At the DFT-r2SCAN level, an O atom (bonded to 1 In, 1 Ga and 1 Zn; 2.82 Å from the defect) at interstitial H (charge -1; as a hydroxyl; nearest metals Zn at 2.4 Å, Ga at 2.5 Å, Ga at 2.5 Å, In at 2.7 Å and Zn at 3.2 Å) in amorphous InGaZnO4 (remark: not checked against measurements; a learned potential made the glass; metals trap two of the electrons, and in HSE06 such forms are almost never as stable as charge +1; includes a lasting rearrangement of the glass; without the cell's charged background, about 0.2 eV higher per unit of positive charge; with the core hole its sign may differ) shows an O 1s BE shift (initial state only) vs. mean O BE of the defect-free film of -0.04 eV and an O 1s binding energy shift in the initial-state approximation, relative to the same atom without the defect of -0.02 eV.